Computed values

Within SCAN, KNa2YBr5Cl [P1, No. 1] (remark: doubtful: it includes the strain energy of another functional's geometry) is found to have a formation energy of -2.13 eV per atom. SrYAuSe3 [P21/m] was studied in r²SCAN+D3(BJ), where its volume equals 25.5 Å³ per atom. Sr substituting for La (3-fold site) in La7Pt2Te2 [Imm2] (1 in 21) was studied in vdW-DF (remark: doubtful: it includes the strain energy of another functional's geometry), where its substitution energy equals -0.07 eV. In the lab, Y2O3 (Ia-3) shows an electron affinity of 1.84 eV. Within DFT-HSE06, hexagonal Y2O3(10-11) surface [P-3m1, No. 164] (5.5 Å thin film) is found to have an electron affinity of 1.35 eV. Cd substituting for Mn in VMn2Al5 [I4/mmm] (1 in 8) was studied in PBEsol+DMFT, where its largest lasting moment of a d shell in the paramagnet equals 2.320 μB and its largest instantaneous moment of a d shell equals 2.784 μB. Within DFT-r2SCAN, As substituting for Te (6-fold site) in BaCaMnTe3 [Cmcm] (1 in 18) (remark: not the ground state) is found to have a substitution energy of 1.38 eV. Within HSE12, VSn2(0001) surface [P6_222, No. 180] (9.7 Å thin film) (remark: doubtful: it includes the strain energy of another functional's geometry) is found to have a surface energy of 0.36 J/m². Se_As in AsP3 [R3m, No. 160] (1 out of 16) was studied in SevenNet-l3i5 (machine-learned potential) (remark: doubtful: it includes the strain energy of another functional's geometry), where its substitution energy equals 0.18 eV.